Within PBEsol, a neutral Y vacancy in YRh2 (Fd-3m) (24-atom cell, Rh-rich) is found to have a formation energy of 1.13 eV. CuIn2Al3O8 (P1) was studied in r2SCAN, where its largest spin moment on one atom equals 0.074 μB.